DFT results

crystal; space group; system; theory; calculated bandgap [eV]; lab value
BiSb4Sc3Se6Te6; Pm; -; HSE06+D3; 0.92; -
calcium iodide; R-3m; ultrathin sheet, N = 4 layers; HSE06+D3; 4.82; bulk CaI2 (P-3m1): band gap = 6.0 eV
Cr2GaN; R3m; -; GAM; 0.00; -
MgSn5Te6 (010) surface; C2/m; 19.8 Å slab; HSE06 hybrid DFT; 0.62; -